According to r2SCAN, tetragonal GdRuSi (P4/nmm) has a relative change in magnetic moment per unit volumetric strain, (dM/M)/(dV/V) of 0.11 and a bulk modulus of 94.0 GPa.

According to r2SCAN shifted to the HSE06 gap, trigonal CaBe<sub>2</sub>P<sub>2</sub> (P-3m1) has an ordinary refractive index at 589 nm of 3.14 and a refractive index n in the crystallographic c direction at λ = 589 nm of 3.35.

According to r2SCAN+rVV10, K2Pa2UTe6 (C2/m) has a magnitude of m<sub>s</sub>(Pa) with SOC of 1.16 μB, a magnitude of m<sub>s</sub>(U) with SOC of 2.57 μB and a total spin magnetization with SOC of 5.73 μB per formula unit.

At the r2SCAN with spin–orbit coupling level, monoclinic GaIrSe<sub>3</sub> (P2<sub>1</sub>/m) shows a spin-orbit-induced spin splitting in the valence band of 0.00 meV, a valence-band linear Rashba/Dresselhaus spin-splitting coefficient of 0.00 eV Å, a spin splitting Δ<sub>CB</sub> of 0.00 meV and a conduction-band spin-splitting coefficient α of 0.00 eV Å.

At the r2SCAN level, monoclinic Mg<sub>3</sub>BiN (C2/m) shows a 6s orbital population per Bi atom (occupied states) of 1.9, a mean energy of the filled bismuth 6s states measured from the Fermi level of -11.42 eV, a 6p orbital population per Bi atom (occupied states) of 4.3, a mean energy of the filled bismuth 6p states measured from the Fermi level of -3.09 eV, a 2p orbital population per N atom (occupied states) of 5.1 and a mean energy of the filled nitrogen 2p states measured from the Fermi level of -3.29 eV.

According to r2SCAN+U shifted to the HSE06 gap, trigonal PbCrSbO<sub>6</sub> (P-31c) has a theoretical absorption onset energy minus bandgap of 0.37 eV, a direct absorption edge (α = 10 μm⁻¹) of 2.74 eV, a linear absorption coefficient (direct transitions, 589 nm) of 1.8 per μm and an ideal solar conversion efficiency of a 0.5 micron thick PV cell without phonon-assisted absorption of 22.0 %.

At the r2SCAN level, tetragonal FeIrAl<sub>2</sub> (P4/mmm) shows a R at λ = 450 nm of 42 %, a R at λ = 550 nm of 47 %, a R at λ = 633 nm of 53 % and a R at λ = 650 nm of 53 %.

At the r2SCAN+U level, Mn2Te3O8 (C2/c) shows an electric field gradient V<sub>zz</sub> at Mn of -2.14 ×10²¹ V/m², an EFG asymmetry parameter η at the Mn site of 0.33, a Mn quadrupolar coupling constant C<sub>Q</sub> (absolute value) of 17.1 MHz and a highest-frequency Mn NQR line of 5.02 MHz.